- W2Nb2CN [P3m1]: BEEF-vdW formation energy -0.28 eV per atom
- Nb$_{8}$Al [#69]: GFN1-xTB (tight binding) shear modulus (Hill average) 41.87 GPa, Young's modulus (Hill average) 111.7 GPa, Poisson's ratio (Hill average) 0.334, longitudinal speed of sound in a polycrystal 4.557 km/s, transverse speed of sound in a polycrystal 2.273 km/s, elastic Debye temperature 292.2 K
- SrCaNBr [#166]: DFT-PBEsol calculated band gap 2.06 eV
- MgZr$_{3}$N [#47], P = 12 GPa: DFT-HSE06 calculated band gap 0.00 eV